We ran r2SCAN+rVV10 on the reaction B-N + HCl → B-Cl + H-N of one molecule with one B-N bond in a-BN with sp² hybridization (B–N bond length 1.44 Å (one bond, chosen for a low-energy TS), attacked B 3-fold coordinated by N, leaving N 3-fold coordinated by B, bond angles 106° and 112° relative to the reacting bond, structure without the molecule, before it comes) (remark: the glass is a bond-switching model) and found that its Bader charge on B at the site of attack is 2.26 e and its atoms-in-molecules (AIM) net charge of the leaving nitrogen is -2.25 e.